compound & symmetry & functional & result \\
\hline
Be$_3$H$_4$F$_2$ & P1 & PBE0 & calculated smallest valence-to-conduction band separation at the same k-point 7.89 eV; crystal density 1.16 g/cm^3 \\
ZnFe$_3$O$_2$(PO$_4$)$_2$ & P2$_1$/c & r2SCAN+U & largest local moment 3.91 μ_B; saturation magnetization 0.00 T; energetic preference for ferromagnetism over the lowest-lying alternative ordering -81 meV per magnetic atom \\